First-principles data

Ag₃Al₂Te₄I in P1
functional: r2SCANh
theoretical energy gap: 2.22 eV

Cs₃Pd₃S₄ in Cmmm
functional: r2SCAN
formation enthalpy: -0.82 eV/atom

KBeVO₄ in I4̄
functional: r2SCAN
mean atomic volume: 15.0 Å³ per atom

Ho₂Hg in Pnma
functional: r2SCAN
formation enthalpy: -0.48 eV/atom

Ar₂LaInF₆ in Fm3̄m
functional: HSE06
theoretical energy gap: 8.37 eV

RbMnO₂ in P2₁/m
functional: r2SCAN+rVV10
net magnetic moment μ: 0.00 μ_B/atom

CsFeCrO₄ in Pna2₁
functional: r2SCAN+U
net magnetic moment μ: 0.43 μ_B/atom

Ni₃PbGeS₂ in R3̄m
functional: r2SCAN
net magnetic moment μ: 0.00 μ_B/atom

LiCrVO4 in Imma
functional: r2SCAN+U
remark: the magnetic order is undecided
net magnetic moment μ: 0.00 μ_B/atom

PbPtCl6 in R-3m
functional: r2SCAN+rVV10
formation enthalpy: -0.93 eV/atom

K₂Ta₃Se₉ in Cm
functional: r2SCAN
formation enthalpy: -0.94 eV/atom

Li₂ZnO₂ in P3₂21
functional: r2SCAN
net magnetic moment μ: 0.00 μ_B/atom